Simulation summary

When a loss peak (mostly the C-H stretch of CH2 bonded to C and N) in the infrared difference spectrum (after less before, reacting groups only, field normal to the surface, 20 cm-1 line width) of the step O-Hf(NEtMe)(OH)2* + H2O → O-Hf(OH)3* + HNEtMe (earlier: Hf(NEtMe)4 binds at O-H and loses NEtMe as HNEtMe, then H2O replaces the grafted group's NEtMe with OH, releasing HNEtMe (twice)) on SiO2(101) (α-cristobalite, 4.9 single silanols/nm²) (computational cell 1.6 nm² in area) is calculated with r2SCAN+rVV10 (remark: not checked against measurements; the product may have lower forms), the infrared intensity lost (per cell, as that of one line of the same height) is 81 km/mol.